DFT results

Y,Ti-codoped polar orthorhombic (Pca2_1) HfO<sub>2</sub> with Y on 12.5% and Ti on 6.25% of the cation sites and compensating vacancies on 3.12% of the O sites, stress-free, one Hf<sub>26</sub>Y<sub>4</sub>Ti<sub>2</sub>O<sub>62</sub> SQS, monodomain, 1 = long axis, 3 = polarization direction with fluorite as the nonpolar reference; DFT (PBEsol) (remark: not checked against measurements; the polar phase is strongly distorted); piezo coefficient d33: -1.0 pm/V; piezo coefficient d31: -0.9 pm/V; piezo coefficient d32: -0.8 pm/V; piezo coefficient d15: 0.3 pm/V; piezo coefficient d24: 10.2 pm/V; effective d33,f of a film clamped by its substrate, along c: -1.58 pm/V
a-InGaZnO (In:Ga:Zn = 1:1:2) with one O atom replaced by F, O site with Ga–O = 1.90 Å, Zn–O = 2.08, 2.25 Å and In–O = 2.09 Å before defect formation; HISS (remark: a learned potential made the glass; not checked against measurements; one site in one model; the ion has left its site, so it's more like an interstitial near a neutral vacancy; includes a lasting rearrangement of the glass); trap depth E<sub>c</sub> − E<sub>t</sub> (+/−): 0.03 eV